DFT results

Task: estimate the HSE06+D3(BJ) result for a freestanding sheet of NbSnS2Se2 (space group No. 12) (2L).
Answer: vacuum work function 5.57 eV

Q: What does DFT-HSE06 give for the (110) surface of LuPo (space group Fm-3m) (13.0 Å film)?
A: The vacuum work function is 3.37 eV.

Task: estimate the mBEEF result for a (001) film of YIr4Ga6 (about 9 Å thick (on the ordered crystal's own axes), with Cd for the outermost Ga).
Answer: vacuum work function 4.08 eV

Task: estimate the DFT-HSE06 result for a (0001)-oriented film of Ag3Cu intermetallic (thickness ≈ 9 Å, Mg substituted for the outermost Ag) (remark: doubtful).
Answer: vacuum work function 4.15 eV

Q: What does PBEsol+SOC give for the (110) surface of MgCe (space group Pm-3m) (8.0 Å film)?
A: The vacuum work function is 3.33 eV.

Task: estimate the AM05 result for the (11-20) facet of Ti2RhC (titanium rhodium carbide) (space group No. 166) (t_film = 8.9 Å).
Answer: vacuum work function 3.08 eV

Q: What does DFT-HSE06 give for the (11-20) facet of CaCu2As2 (calcium copper arsenide) (space group No. 164) (t_film = 6.0 Å)?
A: The vacuum work function is 4.30 eV.

Q: What does DFT-r2SCAN give for the (110) surface of CrTiZrN3 (space group I4mm) (8.7 Å film)?
A: The vacuum work function is 2.74 eV.

Q: What does MS-PBEl give for the (010) surface of Fe5NiAl6 (space group Cmmm) (6.0 Å film)?
A: The vacuum work function is 4.73 eV.

Task: estimate the WC result for the (110) surface of RuNi4Al5 (space group C2/m) (7.7 Å film).
Answer: vacuum work function 4.43 eV

Task: estimate the DFT (LDA) result for the (0001) surface of C40 NbSi2 (space group P6222) (8.8 Å film).
Answer: vacuum work function 4.24 eV
In experiments on NbSi2 (P6222), the work function is 4.2 eV.

Q: What does DFT-PBEsol give for the (10-10) surface of TiMnGaC (space group P63mc) (12.8 Å film)?
A: The vacuum work function is 4.05 eV.

Q: What does HISS give for the (101) facet of La4YSn3 intermetallic (space group No. 140) (t_film = 11.1 Å)?
A: The vacuum work function is 3.10 eV.

Q: What does DFT-r2SCAN give for the (010) surface of Ca2AlSi (space group Amm2) (11.1 Å film) (remark: doubtful: the smearing may have much effect on the result)?
A: The vacuum work function is 3.38 eV.

Task: estimate the DFT-PBEsol result for a (001) film of MgZr (about 10 Å thick ({100} on the underlying cubic axes), with Zn for the outermost Mg).
Answer: vacuum work function 3.87 eV

Q: What does DFT-HSE06 give for the (110) facet of ZrTaC (zirconium tantalum carbide) (space group No. 12) (t_film = 6.1 Å)?
A: The vacuum work function is 2.90 eV.

Task: estimate the r2SCAN-L result for the (110) facet of MgPtNiAl intermetallic (space group No. 216) (t_film = 12.8 Å).
Answer: vacuum work function 4.37 eV

Q: What does HSE12s give for the (110) facet of MgZr2Mo intermetallic (space group No. 123) (t_film = 4.8 Å)?
A: The vacuum work function is 3.79 eV.

Q: What does DFT-HSE06 give for the (110) surface of Hf2NbCN2 (space group I4mm) (11.2 Å film)?
A: The vacuum work function is 2.68 eV.

Task: estimate the SOGGA result for the (0001) facet of MgNi3 intermetallic (space group No. 194) (t_film = 4.1 Å).
Answer: vacuum work function 4.17 eV

Task: estimate the HISS result for the (11-20) facet of HfTiPd4Al2 intermetallic (space group No. 187) (t_film = 8.4 Å).
Answer: vacuum work function 4.50 eV

Q: What does HISS give for the (100) facet of Fe2Ir intermetallic (space group No. 12) (t_film = 12.5 Å)?
A: The vacuum work function is 4.16 eV.

Task: estimate the HSE12+SOC result for a (110) film of Sr4ZnIn (about 8 Å thick, with Al for the outermost In).
Answer: vacuum work function 2.83 eV

Q: What does DFT-PBEsol give for the (001) facet of In2Al intermetallic (space group No. 15) (t_film = 8.9 Å)?
A: The vacuum work function is 3.97 eV.